Calculations on a C atom (in C12H10Mo; bonded to H, 2 C and Mo; one of 7 alike) of reacted Mo(C6H6)2 (split into C12H10Mo (on Ru) and 2 × H (on Ru)) on bare Ru(0001) (coverage 0.99 per nm²) with r²SCAN ΔSCF on r²SCAN+rVV10 geometries (remark: its lab check passed, but had no case like this; other products may be lower) yield an EB(C 1s) (EF = 0, calibrated to one experimental line) of 284.68 eV.
Calculations on a C atom (in C9H17N2Zr; bonded to 3 H and N; one of 4 alike) of the adsorbed product of the step O-H* + ZrCp(NMe2)3 → O-Zr(C5H5)(NMe2)2* + HNMe2 on (101) surface of α-cristobalite SiO2 with a single-silanol density of 4.9 nm⁻² (adsorbate coverage of 0.61 per nm²) with PBEsol ΔSCF on r²SCAN+rVV10 geometries (remark: its lab check passed, but had no case like this; the product may have lower forms) yield a binding energy Eb of the carbon 1s level with respect to the vacuum level of the surface without adsorbates (calibrated to one measured line) of 291.15 eV.